* amorphous InGaZnO4 of low density (5.53 g/cm³), O atom (bonded to 1 In, 1 Ga and 1 Zn at 1.84 to 2.07 Å), defect-free, quenched sample 2: HSE06 on r²SCAN geometries (remark: such values missed their lab check; a learned potential made the glass) ¹⁷O C_Q 4.47 MHz
* α-quartz silica (No. 154), complex of N incorporated on the O sublattice and As incorporated on the Si sublattice, charge +1, spin 1/2, about C1 symmetry, nucleus: O with 2 Si at 1.59 to 1.62 Å, 2.63 Å from the atom with the most spin: r²SCAN on HSE06 geometries (remark: in a test radical the isotropic part was over 25% off the all-electron value) ¹⁷O isotropic hyperfine coupling constant -2.18 MHz, axial component of the ¹⁷O hyperfine tensor, (A∥ − A_iso)/2 -1.70 MHz
* aqueous conversion of [Zn(NH3)2(H2O)4]²⁺ (octahedral, singlet) to [Zn(NH3)2(H2O)3]²⁺ (trigonal bipyramidal, singlet), liquid water as the balancing species: ωB97M-V/SMD//B3LYP-D4 with no outer waters (remark: not checked against measurements) standard free energy change ΔG° at 25 °C -6.8 kJ mol⁻¹
* substitutional chlorine impurity (Cl_O) in an amorphous oxide of In and Zn in the atomic ratio 1:2, charge -1, as a chloride ion, with two electrons trapped near it, with Cl bonded to Zn at 2.27 Å, Zn at 2.64 Å, Zn at 2.85 Å: r²SCAN (remark: a learned potential made the glass; the ion has left its site, so it's more like an interstitial near a neutral vacancy; in a larger cell the conduction band may take its electrons) highest harmonic frequency from a partial Hessian of the defect atoms only 233 cm^-1, q_Bader of that Cl -0.66 e
* CuAl intermetallic (No. 12), Ru incorporated on the Cu sublattice, Cu sublattice 4i, first neighbor Al, first-neighbor distance 2.49 Å, cell choice β = 125°: r²SCAN + defect scattering theory (remark: not checked against measurements) direction-averaged residual resistivity per atomic percent in the dilute limit 13.2 μΩ cm per at.%, dilute-limit defect resistivity per at.% for current along a 15.2 μΩ cm per at.%, Δρ_0,b/c in the dilute limit 9.72 μΩ cm per at.%, c-axis residual resistivity per atomic percent in the dilute limit 13.8 μΩ cm per at.%
* the reaction CH2CCHCCH* → CH2CCH* + CHC* on Mo(111): rev-vdW-DF2 transition-state C–C bond length for the bond being broken 2.13 Å, ν_imag of the transition state (magnitude, slab frozen) 250 cm^-1, net Bader charge of the adsorbate at the transition state -2.36 e, ZPE(TS) − ZPE(reactant state) -0.07 eV
* antipolar o-HfO₂ (211) film (Pbca, freestanding, 5 cation layers thick), indexed with a = 10.0 Å, b = 5.2 Å, c = 5.0 Å, slab cell relaxed in plane, per-area values normalized to the as-cut area, no adsorbates: one-shot HSE06 on r²SCAN+rVV10 orbitals and geometries (remark: not checked against measurements; the k-mesh can miss a band edge) ionisation energy (mean of both faces) 7.89 eV, E_vac − E_CBM averaged over both faces 2.33 eV, computed bandgap energy (counting any surface states) 5.57 eV
* rock-salt-structured MgO with Mg-site Be substitution (1 in 16 f.u.), (111) film at +2% biaxial strain, space group Cm, pseudocubic axes a ≤ b ≤ c: LDA (remark: the same calculation in r2SCAN+rVV10 missed its lab check; r2SCAN+rVV10 missed a lab check of how strain shifts anatase's soft mode) frequency of the soft mode polarized along a 366 cm^-1, soft phonon frequency for polarization along b 366 cm^-1, soft-mode frequency along the c axis 366 cm^-1, fractional soft-mode contribution to ε_ion along a 0.12, Δε_soft/ε_ion along b 0.10, soft-mode fraction of the ionic dielectric constant along c 0.10